First-principles data

HBr-covered hexagonal La$_{2}$O$_{3}$(0001) (3.3 HBr per nm², starting from the bare surface), surface area of 1.20 nm² per cell
functional: HSE06//r2SCAN+rVV10
remark: a rebuilt layer, which a real surface needn't reach
valence band maximum of the slab's upper half relative to vacuum: -7.00 eV
LUMO level of the upper half of the slab relative to vacuum: -2.00 eV

AlN(0001), with three F for every four top Al atoms, after adsorbing 1.0 HF per nm², 1.00 nm² cell
functional: HSE06//r2SCAN+rVV10
remark: a rebuilt layer, which a real surface needn't reach; the polar slab has an unscreened field
valence band maximum of the slab's upper half relative to vacuum: -9.62 eV
LUMO level of the upper half of the slab relative to vacuum: -3.89 eV

(11$\bar{2}$0) face of 4H-SiC, initially bare, after adsorbing 11.2 HF per square nanometre, surface area of 1.07 nm² per cell
functional: r2SCAN+rVV10
remark: a rebuilt layer, which a real surface needn't reach; this method missed its lab check on level shifts
valence band maximum of the slab's upper half relative to vacuum: -7.29 eV
LUMO level of the upper half of the slab relative to vacuum: -3.80 eV

Br-substituted TiO$_{2}$-terminated tetragonal SrTiO$_{3}$(001), initially bare, with 0.8 O per nm² each swapped for 2 Br, surface area of 1.21 nm² per cell
functional: r2SCAN+rVV10
valence band maximum of the slab's upper half relative to vacuum: -6.69 eV
LUMO level of the upper half of the slab relative to vacuum: -4.69 eV

hydroxyl-terminated monoclinic HfO$_{2}$(001) with 7.6 bridging OH/nm², loaded with 0.9 HCl/nm², surface area of 1.05 nm² per cell
functional: HSE06//r2SCAN+rVV10
valence band maximum of the slab's upper half relative to vacuum: -7.56 eV
LUMO level of the upper half of the slab relative to vacuum: -1.87 eV

initially bare Si(100), with buckled dimers (p(2×2)), after adsorbing 10.2 S per nm², 1.18 nm² cell
functional: r2SCAN+rVV10
remark: a rebuilt layer, which a real surface needn't reach; this method missed its lab check on level shifts
valence band maximum of the slab's upper half relative to vacuum: -5.96 eV
LUMO level of the upper half of the slab relative to vacuum: -4.77 eV

NH$_{2}$/NH-terminated β-Si$_{3}$N$_{4}$(10$\bar{1}$0) (4.5/4.5 per nm²) after swapping 4.5 NH$_{2}$ per nm² for F, surface area of 1.32 nm² per cell
functional: HSE06//r2SCAN+rVV10
valence band maximum of the slab's upper half relative to vacuum: -7.05 eV
LUMO level of the upper half of the slab relative to vacuum: -1.41 eV

hydroxylated rutile SnO$_{2}$(110) slab (OH_t = 4.7 nm⁻², OH_b = 4.7 nm⁻²) after OH→Br exchange of 2.3 nm⁻², surface area of 1.29 nm² per cell
functional: HSE06//r2SCAN+rVV10
remark: sensitive to the slab's thickness
valence band maximum of the slab's upper half relative to vacuum: -7.93 eV
LUMO level of the upper half of the slab relative to vacuum: -5.46 eV